Computed values

clean (110) surface of RuAl, O atom (in OH; bonded to H, and to Al and 2 Ru of the surface; one of 2 alike) of reacted H2O2 (split into 2 × OH (on Al and Ru)), areal coverage of 1.00 per square nanometer by RPBE ΔSCF on r²SCAN+rVV10 geometries (remark: not checked against measurements; other products may be lower) → O 1s XPS chemical shift with respect to O bonded to H and O in H2O2 gas, with the work function of the surface before adsorption added -4.05 eV
gas-phase reaction Pt(MeCp)Me3 + NH3 → PtMe3(NH2) + MeCpH by CCSD(T)//PBE0-D3(BJ) (remark: not checked against measurements) → reaction enthalpy at 298 K 168.7 kJ mol⁻¹
A15 Mo3Ga (Pm-3n, #223), r2SCAN-optimized geometry by HSE06 + Boltzmann transport with a constant mean free path (remark: the same calculation in r2SCAN missed its lab check) → low-field ordinary Hall constant at 295 K (positive if hole-like) -2.23 ×10⁻¹⁰ m³/C
zincite (zinc oxide), Mn replacing Zn (MnZn), charge +1, spin 2, about Cs symmetry, nucleus: Mn with 4 O at 1.88 to 1.94 Å, part of the defect and with the most spin by HSE06 (remark: transition-metal guests' couplings missed their lab check; the orbital term is left out, and may be large) → lowest-magnitude ⁵⁵Mn principal HFCC Aii -73.1 MHz, principal value of A(⁵⁵Mn) with the second-largest magnitude -139 MHz, A(⁵⁵Mn) principal value of largest magnitude -159 MHz, ⁵⁵Mn A_iso (core-polarisation contribution) -234 MHz
gaseous SeMe(CF3), name: methyl(trifluoromethyl)selenium by binary-encounter-Bethe (BEB) theory on Hartree-Fock orbitals with an ωB97M-V threshold (remark: not checked against measurements) → total electron-impact ionization cross section at 70 eV 10.2 Å², total electron-impact ionization cross section at 100 eV 10.4 Å², total electron-impact ionization cross section at 200 eV 8.78 Å², total electron-impact ionization cross section at 500 eV 5.47 Å², total electron-impact ionization cross section at 1000 eV 3.40 Å²
Si(110), with one H on each top Si atom, etch step (*Si)(*SiH)2SiH + HCl(g) → (*Si)(*SiH)SiHCl + *SiH2 (HCl breaking the Si-Si chain bond), 1.25 nm² cell by r²SCAN+rVV10 → ΔE_ZPE, adsorbed reactant to TS -0.03 eV, zero-point correction to the barrier measured from the separated reactants -0.01 eV, zero-point vibrational energy (ZPVE) correction to the pre-reaction adsorption energy 0.02 eV, zero-point vibrational energy (ZPVE) contribution to the reaction energy from isolated reactants to product 0.07 eV
isolated slab with 5 metal-atom layers built from bulk P42/nmc ZrO2 in the (101) orientation, indexed in a 3.6 × 3.6 × 5.2 Å basis, double-sided NH3 adsorption, 3 per side per 45 Å² cell by r²SCAN+rVV10 (remark: not checked against measurements; it may have no barrier to the lower form; only metastable) → ECN of cation layer 1 from each surface, averaged over the two sides 6.3, ECN of cation layer 2 from each surface, averaged over the two sides 6.4, ECN of cation layer 3 from each surface, averaged over the two sides 6.4
hydroxylated m-HfO2(-111) with terminal and bridging OH coverages of 2.3 and 2.3 nm⁻², C atom (bonded to 3 H and C; one of 3 alike) of intact adsorbed AlEt3, areal coverage of 0.76 per square nanometer by r²SCAN ΔSCF on r²SCAN+rVV10 geometries (remark: not checked against measurements; a bond of the surface opens) → C 1s XPS chemical shift vs. C bonded to 3 H and one C in gaseous triethylaluminium -1.06 eV, initial-state part of the C 1s shift (relative to C bonded to 3 H and C in gaseous AlEt3) 0.00 eV, final-state (screening) part of the C 1s shift (relative to C bonded to 3 H and C in gaseous AlEt3) -1.06 eV